Within DFT-PBEsol, the Al(Ti) defect (3-fold site) in Ti₂MoC₂Si (P6₃mc, No. 186) (1/16 substitution) is found to have a density of electronic states g(E) within roughly 0.4 eV on either side of the Fermi level of 0.351 states/eV per atom.

Within DFT-HSE06, LaTiSi (P4/nmm, No. 129) is found to have a calculated energy band gap of 0.0 eV.